Simulation summary

We ran r2SCAN + spin-orbit coupling on C12H18N2O2 (space group P21/c) and found that its spin splitting of the valence band is 0.00 meV, its coefficient α of the SOC-induced valence-band spin splitting is 0.00 eV Å, its spin-splitting energy ΔE (CB) is 0.00 meV and its CB spin-splitting coefficient α is 0.00 eV Å.
When BaCuScS3 (space group Cmcm) is calculated with r2SCAN + spin-orbit coupling, the spin splitting of the valence band is 0.00 meV, the coefficient α of the SOC-induced valence-band spin splitting is 0.00 eV Å, the spin-splitting energy ΔE (CB) is 0.00 meV and the CB spin-splitting coefficient α is 0.00 eV Å.
We ran r2SCAN + spin-orbit coupling on Na4 P4 Si1 Sr2 (space group Cc) and found that its spin splitting of the valence band is 14 meV and its spin-splitting energy ΔE (CB) is 0.00 meV.
When Ca1 Lu2 O4 (space group Fd-3m) is calculated with r2SCAN + spin-orbit coupling, the spin splitting of the valence band is 0.00 meV, the coefficient α of the SOC-induced valence-band spin splitting is 0.00 eV Å, the spin-splitting energy ΔE (CB) is 0.00 meV and the CB spin-splitting coefficient α is 0.00 eV Å.